Computed values

Crystal & Case & Theory & Remark & log10 uptake-rate ratio, Ru(0001) over SiO$_2$, at 150 °C (lower bound) & log10 uptake-rate ratio, Ru(0001) over SiO$_2$, at 250 °C (lower bound) & log10 uptake-rate ratio, Ru(0001) over SiO$_2$, at 350 °C (lower bound) & Upper end of the range of log10(rate on Ru(0001) / rate on SiO$_2$) for uptake at 150 °C & Upper end of the range of log10(rate on Ru(0001) / rate on SiO$_2$) for uptake at 250 °C & Upper end of the range of log10(rate on Ru(0001) / rate on SiO$_2$) for uptake at 350 °C \\
\hline
bare Ru(0001) as against amorphous SiO$_2$ with 4.1 × 10¹⁴ OH/cm² & initial uptake of RuO4 after the inhibitor butylamine (100 Pa; a layer with a one-molecule gap in each cell wherever it stays), precursor supplied at 10 Pa & transition-state theory on optB88-vdW//r2SCAN+rVV10 (no better than guessing on published processes) & r2SCAN+rVV10 missed its lab check on sticking probabilities; first steps on ideal surfaces, not a film's selectivity; one patch of a glass that a learned potential made; the limits are for a further step that takes 1 s or no time; the slab has a lower form; this approach missed its lab check on selectivity; uptake on Ru(0001) may be too high & 10.1 & 9.0 & 8.2 & 22.2 & 21.1 & 20.3 \\